{"compound": "Zr₅C₃N₂", "space_group": "C2/m, no. 12", "method": "HSE06", "near-Fermi-level density of states (DOS, window half-width ≈ 0.4 eV) [states/eV per atom]": 0.193}
{"compound": "Ge7Si5", "space_group": "Pm", "system": "neutral Ge vacancy (site 5 of 7), 24-atom cell", "method": "HSE06", "theoretical electronic gap between occupied and empty levels [eV]": 0.000}
{"compound": "LaSeO₃F", "space_group": "P2₁/m, no. 11", "method": "SevenNet-l3i5+D3(BJ) (machine-learned potential)", "mean atomic volume [Å³/atom]": 19}
{"compound": "PtRh₂Fe", "space_group": "I4̄m2, no. 119", "system": "(1 0 0) face, film 3.8 angstroms in thickness", "method": "r2SCAN", "γ_surf [J m-2]": 2.3}
{"compound": "In₆NiMgSr₂", "space_group": "P3̄m1, no. 164", "system": "(101̄0) face, film 6.0 angstroms in thickness", "method": "BEEF-vdW", "remark": "doubtful: it includes the strain energy of another functional's geometry", "γ_surf [J m-2]": 0.6}
{"compound": "Ga₅MoSc₂", "space_group": "I4mm, no. 107", "system": "(1 0 0) face, film 9.2 angstroms in thickness", "method": "HSE06", "work function [eV]": 4.4}
{"compound": "Ni₄MgP₂", "space_group": "R3̄m, no. 166", "method": "SOGGA", "near-Fermi-level density of states (DOS, window half-width ≈ 0.2 eV) [states/eV per atom]": 0.561}
{"compound": "GeSiC", "space_group": "Cm", "system": "(010) surface, 9.9 Å film", "method": "optB88-vdW", "remark": "doubtful: it includes the strain energy of another functional's geometry", "γ_surf [J m-2]": 1.2}
{"compound": "V5As3", "space_group": "C2/c", "system": "Ge substituting for As (next to 2 As and 8 V), 1 in 12", "method": "HSE06", "remark": "doubtful: the average over energy may be far from the value at the Fermi level itself, and can even change the other way", "near-Fermi-level density of states (DOS, window half-width ≈ 0.4 eV) [states/eV per atom]": 0.398}
{"compound": "chalcopyrite ZnSiP₂", "space_group": "I4̄2d, no. 122", "system": "point defect Rh_Zn, 1 out of 8", "method": "WC", "remark": "doubtful", "theoretical largest Eg near the Fermi energy [eV]": 0.484, "lab value": "undoped ZnSiP2 (chalcopyrite, I-42d): band gap = 2.05 eV (single crystal, 298 K, approximate value)"}
{"compound": "Rh3S8", "space_group": "R-3", "method": "LDA", "near-Fermi-level density of states (DOS, window half-width ≈ 0.4 eV) [states/eV per atom]": 0.346}
{"compound": "PtRu₆", "space_group": "C2/m, no. 12", "system": "neutral point defect V_Pt, 35-atom simulation cell", "method": "HSEsol", "near-Fermi-level density of states (DOS, window half-width ≈ 0.4 eV) [states/eV per atom]": 0.822}
{"compound": "Zr₂HfN₃", "space_group": "P6̄m2, no. 187", "system": "neutral point defect V_Hf, relative to the pure elements, supercell of 48 atoms", "method": "PBEsol", "remark": "doubtful", "ΔEf [eV]": 4.5}
{"compound": "SbTe", "space_group": "P3̄m1, no. 164", "system": "point defect Bi_Sb (site 1 of 3), 1 out of 24", "method": "r2SCAN+D3(BJ)", "lattice constant a [angstrom]": 4.301, "c lattice constant [angstrom]": 24.27, "mean dopant-site bond length (CN = 6) [angstrom]": 3.135, "atomic volume change ΔΩ/Ω0 [%]": 0.370}
{"compound": "Ga7AlTeSe7", "space_group": "P3m1", "system": "neutral Te-on-Se antisite (site 7 of 7), 48-atom cell", "method": "TASK", "theoretical largest Eg near the Fermi energy [eV]": 1.603, "theoretical electronic gap between occupied and empty levels [eV]": 1.603}
{"compound": "SmTlS2", "space_group": "R-3m", "method": "HSE06", "near-Fermi-level density of states (DOS, window half-width ≈ 0.2 eV) [states/eV per atom]": 0.768, "near-EF spin polarization [%]": 89.10, "maximum local spin moment [μ_B]": 5.307}
{"compound": "TaFeRa₂O₆", "space_group": "Fm3̄m, no. 225", "method": "r2SCAN+rVV10", "remark": "not the ground state", "theoretical largest Eg near the Fermi energy [eV]": 1.227, "theoretical electronic gap between occupied and empty levels [eV]": 1.227}
{"compound": "PdZn₃Au₁₀W₂", "space_group": "Amm2, no. 38", "method": "PBEsol", "mean atomic volume [Å³/atom]": 16}
{"compound": "Cs2SCl4Br2", "space_group": "I4/mmm", "system": "(100) surface, 11.1 Å film", "method": "TASK", "theoretical energy gap [eV]": 2.7}
{"compound": "TlCdCsCl₆", "space_group": "P312, no. 149", "method": "SCAN+rVV10", "remark": "doubtful: it includes the strain energy of another functional's geometry", "E_f [eV atom⁻¹]": -1.4}
{"compound": "NiPt₅Fe₆", "space_group": "Immm, no. 71", "method": "PBEsol", "E_f [eV atom⁻¹]": -0.2}
{"compound": "W₂InLiO₈", "space_group": "C2/c, no. 15", "method": "HSE06", "theoretical largest Eg near the Fermi energy [eV]": 4.732, "theoretical electronic gap between occupied and empty levels [eV]": 4.732}
{"compound": "Pt6Al3In5Si", "space_group": "R3", "method": "PBEsol", "compression modulus [GPa]": 138}
{"compound": "GaYF₆", "space_group": "Fm3̄m, no. 225", "system": "(0 0 1) face, film 8.1 angstroms in thickness", "method": "HISS", "electron affinity χ [eV]": 2.9}